Computed values

Crystal & System & Method & Remark & Result \\
\hline
Ir₂Si on Si(001), with segregated Zn & - & r2SCAN with HSE06 band edges & this method failed its lab check & n-type Schottky barrier height 0.67 eV; p-type Schottky barrier height 0.45 eV \\
TiS₂ contact to monolayer WSSe (S side down) & - & r2SCAN+rVV10 & - & work of adhesion W_adh for rigid separation 0.282 J m-2; vertical separation d_z at the interface 3.292 Å; work function Φ of the contact 5.978 eV; vacuum level with the sheet relative to that without it -0.939 eV \\
VPt₃ on CdSe(0001̄) & - & r²SCAN & - & interfacial energy σ 1.04 J m-2 \\
Pm-3m LaAlO3(110) on Ia-3 Lu2O3(110) & - & r2SCAN+rVV10 with HSE06 band edges & - & valence-band offset (film minus the substrate) 0.00 eV; conduction-band offset (film minus the substrate) -0.84 eV \\
Ti₃AlC₂ on c-BN(110) & - & r2SCAN with HSE06 band edges & this method failed its lab check & n-type Schottky barrier height 3.17 eV; p-type Schottky barrier height 2.62 eV \\
cubic ScSe(100)/tetragonal Hf₃Ge₂(111) & - & r2SCAN+rVV10 & - & interface separation energy 1.72 J m-2; closest atomic contact across the interface 2.54 Å; CPD -0.96 eV \\
tetragonal CdSnP₂(101)/tetragonal CuInSe₂(101), fit 2 & - & r2SCAN+rVV10 & - & interface separation work (W_sep) 0.98 J m-2; minimum atom–atom separation across the interface 2.17 Å; interfacial dipole shift -0.21 eV \\
B substituting for Si at the type-A NiSi₂(111)/Si(111) interface & sheet concentration of 1.95×10¹⁴ atoms/cm² & HSE & a lone dopant may differ; an idealized interface; the same calculation in r2SCAN failed its lab check & energy of segregation from the silicon interior to the interface -0.37 eV; interfacial segregation energy relative to bulk NiSi₂ -0.59 eV; transfer energy from bulk Si to bulk NiSi₂ 0.22 eV \\
monoclinic Bi₂O₃(010) with a monoclinic YTaO₄(001) overlayer & - & r2SCAN+rVV10 with HSE06 band edges & - & valence-band offset (film minus the substrate) -1.24 eV \\
tetragonal YSi₂(001)/cubic PbS(100) & - & r2SCAN+rVV10 & this method failed a lab check: work of separation & interface separation energy 0.56 J m-2 \\
cubic NbC(100)/α-Li₃N(112̄0) & - & r2SCAN+rVV10 & this method failed a lab check: work of separation & interface separation energy 1.91 J m-2 \\
monolayer PtSe2 on Bi(0001) & - & r2SCAN+rVV10 with HSE06 band edges & this method failed a lab check: a barrier's change between two contacts, against spectra & n-type Schottky barrier height 0.401 eV; p-type Schottky barrier height 1.341 eV \\
Sr on BeTe(110) & - & r²SCAN & - & interfacial energy σ -2.32 J m-2 \\
Sc₃Si₅(112̄0)/Si(001) interface with In substituted for Si & sheet concentration of 1.12×10¹⁴ atoms/cm² & HSE & an idealized interface; the same calculation in r2SCAN failed its lab check & ΔSBH for electrons (doped − undoped) 0.21 eV \\
Mg₀.₀₆₂₅Zn₀.₉₃₇₅Se/CdSe heterostructure, (001) orientation, at the in-plane lattice constant of InP & - & HSE06 + SOC & - & conduction-band offset (second layer minus the first layer) -0.756 eV; valence-band offset (first layer minus the second layer) -0.028 eV; calculated band gap of the first layer 2.088 eV; calculated band gap of the second layer 1.304 eV \\
Zr-terminated CaZrO₃(010) with a Re(0001) overlayer & - & r2SCAN+rVV10 & - & film–substrate separation 1.82 Å \\
Rh₃Te₂ on ZnO(0001̄) & - & r2SCAN with HSE06 band edges & this method failed its lab check & n-type Schottky barrier height 1.18 eV; p-type Schottky barrier height 1.32 eV \\
NiGe(010)/Ge(001) interface with Ga substituted for Ge & sheet concentration of 1.55×10¹⁴ atoms/cm² & r²SCAN & the Fermi level reaches a band edge; an idealized interface; this method failed its lab check & ΔSBH for electrons (doped − undoped) 0.01 eV \\
cubic MgAl₂O₄(110)/cubic NiAl(110) & - & r2SCAN+rVV10 & an idealized interface; this method failed its lab check & inverse interface capacitance with both electronic and lattice screening 1.2 m²/F; ΔEOT (relaxed ions) 0.4 Å \\
P42/nmc Nb4O5(100) on I-43d Th3Sb4(110) & - & r2SCAN+rVV10 & - & closest atomic contact across the interface 2.20 Å; interface dipole potential step ΔV 0.04 eV \\
NiSi on In2AsP(001) & - & r2SCAN with HSE06 band edges & this method failed a lab check: a barrier's change between two contacts on one III–V crystal; this method failed a lab check: a barrier's change between two nitrides or other such compounds on Si or Ge & n-type Schottky barrier height 0.11 eV; p-type Schottky barrier height 0.64 eV \\
NiSb on GaP(001) & - & r²SCAN & - & interfacial energy σ 1.01 J m-2 \\
I41/a BaWO4(001) on Fd-3m CoCr2O4(100) & - & r2SCAN+rVV10 with HSE06 band edges & - & valence-band offset (film minus the substrate) -1.70 eV; conduction-band offset (film minus the substrate) 0.66 eV \\
hexagonal YSi₂(101̄0)/monoclinic Pt₃Si(111̄) & - & r2SCAN+rVV10 & - & interface separation energy 3.57 J m-2; closest atomic contact across the interface 2.35 Å; CPD -0.79 eV \\